DFT results

Task: estimate the DFT-PBEsol result for neutral Si(Mo) (14-fold site) in Mo3Si4 (I4/mmm) (supercell of 35 atoms).
Answer: density of states within about 0.4 eV of the Fermi level 0.266 states/eV per atom

Task: estimate the hybrid DFT (HSE06) result for K substituting for Ba in Ba2SrGa (P4/mmm) (1 in 16) (remark: doubtful: it includes the strain energy of another functional's geometry).
Answer: substitution energy 0.84 eV

Task: estimate the DFT-PBEsol result for a cesium selenide(010) slab (Fdd2) (4.8 Å slab).
Answer: surface energy 0.07 J/m2

Task: estimate the DFT-PBEsol result for K(Sr) in In2IrSr (Cmcm) (1 of 8 replaced) (remark: doubtful).
Answer: substitution energy 1.75 eV